DFT results

1. ZrIr2Zn (space group #225): SOGGA density of states within about 0.2 eV of the Fermi energy 0.117 states/eV per atom, ħω_p (directional average) 2.158 eV, orientationally averaged ρλ figure of merit 68.31 10⁻¹⁶ Ω m²
2. ZnHfBi (space group #129): GGA-PBEsol enthalpy of formation -0.21 eV atom⁻¹
3. TiNiCuAl (space group #216), at 12 GPa: GGA-PBEsol lowest zone-center optical phonon frequency (negative if imaginary) 156.9 cm⁻¹
4. Al4P2AsSb (space group R3m), +3% biaxial strain in the (0001) plane: GGA-PBEsol (remark: without LO-TO splitting) ω_max(Γ) 422 cm⁻¹
5. WZr2TiN2 (space group #38): PBEsol+DMFT maximum long-time d-shell magnetic moment in the paramagnetic phase 0.076 Bohr magnetons, instantaneous d-shell moment (maximum over sites) 1.494 Bohr magnetons, quasiparticle mass renormalization 1.048
6. ScIr2Ga (space group #225): r²SCAN lowest zone-center optical phonon frequency (negative if imaginary) 156.4 cm⁻¹
7. Ge2BiSbSe5 (space group #8), uniaxial strain ε = -0.5% along [100]: r²SCAN unit-cell parameter a 12.79 Å, unit-cell parameter b 5.751 Å, c lattice constant 9.067 Å, density 5.845 g/cc, mean nearest-neighbour distance 2.612 Å, distance from selenium to the closest atom in its first coordination shell 2.496 Å
8. Al2S3 (space group #148): r2SCAN+rVV10 volume per atom 17.5 Å3/atom
9. RbIn2TlSe4 (space group #187), under biaxial strain of -1% in the (10-10) plane: r²SCAN c lattice constant 15.47 Å, density 6.263 g/cc, mean nearest-neighbour distance 2.915 Å, distance from selenium to the closest atom in its first coordination shell 2.774 Å, longest Se bond length in the first coordination shell 2.812 Å, out-of-plane strain ε_⊥ for the (10-10) orientation 0.853 %
10. NbRh2 (space group #194): r²SCAN product of resistivity and electron mean free path along the c direction 6.481 10⁻¹⁶ Ω m²
11. Be3CdSeTe3 (space group #160): HSE computed bandgap energy 1.73 eV
12. MnMg3Se4 (space group #111): HISS max. atomic spin moment m_s 4.607 Bohr magnetons